First-principles data

## H interstitial defect in amorphous Ga2O3, 31 sampled sites that can trap electrons, Fermi level at the conduction band minimum
HSE06 (relaxed in HSE06) results
remark: a learned potential made the glass
share of sites whose stable charge is -1: 52 %
share of sites whose stable charge is +1: 48 %

## H-occupied O vacancy in amorphous Ga-Zn oxide with Ga:Zn = 5:1, 24 sampled sites that can trap electrons, Fermi level at the conduction band minimum
DD-PBE0 results
remark: a learned potential made the glass; not checked against measurements
share of sites whose stable charge is -1: 96 %
share of sites whose stable charge is +1: 4 %